Within r2SCAN, Er6C3Te2 (P-3m1) is found to have a density of 9.01 g/cm³, an energy above competing phases of 38 meV/atom and a states at Fermi level of 0.35 per eV per atom. Within r²SCAN+rVV10, BaMg2Se3 (#71) (remark: without LO-TO splitting) is found to have a highest zone-center phonon of 288 cm⁻¹. LiHgI3(021) (#36) was studied in r²SCAN+rVV10, where its surface energy equals 0.20 J/m². Within PBEsol, BaAgIn4 (#63) is found to have a lowest optical vibration at Γ of 34 cm⁻¹, a highest vibration at Γ, without the longitudinal shift of 162 cm⁻¹ and a frequency of Ba in step with its own copies of 90 cm⁻¹. Hg2GeSiP4 (#82) was studied in r²SCANh, of the electrons alone, at long wavelengths, where its birefringence equals 0.052 and its refractive index equals 3.439. Within r2SCAN, Nb3Mo3SnGe (#146) is found to have a bulk modulus of 210 GPa. MoSeS (P-3m1) was studied in strained cells' stresses (r²SCAN+rVV10), where its longitudinal modulus, as AMSET was given it equals 90 GPa. jeppeite (potassium hexatitanate) was studied in r2SCAN, where its magnetic moment equals 0.00 μB per atom. Ga2AlTe3 (#12) was studied in r²SCAN+rVV10, where its formation energy equals -0.43 eV per atom. Within r2SCAN, SrLaSi4 (#119) is found to have a resistivity at 300 K of a square wire 8 nm wide in r2SCAN of 36.4 μΩ cm. Ca4Cu3Ga (Pmm2) was studied in r²SCAN+rVV10, where its plasma frequency along a equals 3.79 eV, its plasma frequency along b equals 4.54 eV, its plasma frequency along c equals 2.92 eV and its highest plasma frequency of any direction equals 4.54 eV. InAlAs2 (#160) was studied in r2SCAN, where its density equals 4.74 g/cm³, its energy above competing phases equals 27 meV/atom and its cohesive energy equals 3.41 eV/atom.